Computed values

crystal	symmetry	system	functional	remark	result
FeCo₅(101̄0) surface	P3̄m1, trigonal	t_film = 13.6 Å	HSE06	doubtful: it includes the strain energy of another functional's geometry	surface energy 4.91 J/m²
CaNi2O5	Pmmn	(100) surface, 7.2 Å film	PET-OMat-S (machine-learned potential)	-	surface energy 0.75 J/m²
TiNb₃Co₇Cu	R3m, rhombohedral	-	HSE12s	-	density of states within about 0.4 eV of the Fermi level 0.551 states/eV per atom
Ni2CuAl	Pmmm	(110) surface, 8.2 Å film	WC	doubtful: it includes the strain energy of another functional's geometry	surface energy 1.85 J/m²
FePt3Ni2	P-1	-	PBEsol	-	energy of formation -0.10 eV per atom
La₂Pd₆P	R3̄m, rhombohedral	-	r2SCAN+SOC	-	energy of formation -0.89 eV per atom
GaAlBAs₃	Cm, monoclinic	Bᵢ⁰, simulation box of 36 atoms	LDA	doubtful	net spin moment of the cell 0.163 μB; largest spin moment on one atom 0.025 μB
NaPdTl₂F₆(100) surface	I4/mmm, tetragonal	t_film = 11.9 Å	PBEsol	-	surface energy 0.29 J/m²
Co₂CuPtNi₃	P1̄, triclinic	-	HSE06	-	density of states within about 0.4 eV of the Fermi level 0.296 states/eV per atom; spin polarisation near the Fermi level -30.92 %; largest spin moment on one atom 2.204 μB
MoCr₄	I4/m, tetragonal	V_Mo⁰, supercell of 25 atoms, under molybdenum-rich conditions	PET-MAD-S 1.6 (machine-learned potential)	-	defect formation energy 3.30 eV
Ta₃Pt₄(110) surface	I4/mmm, tetragonal	t_film = 7.1 Å	optPBE-vdW	doubtful: it includes the strain energy of another functional's geometry	surface energy 1.94 J/m²
A15 V₃Pt	-	Pb_V, substituted fraction x = 1/24	HSE06	doubtful: the cell isn't fully relaxed	density of states within about 0.4 eV of the Fermi level 0.675 states/eV per atom
ScCuAg₄	R3m, rhombohedral	-	PBEsol	-	density of states within about 0.4 eV of the Fermi level 0.533 states/eV per atom
Pd₅AgZn₄(110) surface	P4/mmm, tetragonal	t_film = 8.2 Å	r2SCAN+rVV10	-	surface energy 1.73 J/m²
Hf₂Ti₂CN₃	P4/mmm, tetragonal	V_N⁰ (next to 4 Hf and 2 Ti), simulation box of 32 atoms	r²SCAN	-	mean outward shift of the defect site's first shell of neighbours 0.058 Å; largest shift of a host atom 0.086 Å
TiVO₄	Pmc2₁, orthorhombic	v_O⁰ (next to 2 Ti and 1 V), 24-atom simulation cell, with respect to the elemental phases	HSE06	doubtful: it includes the strain energy of another functional's geometry	defect formation energy 4.94 eV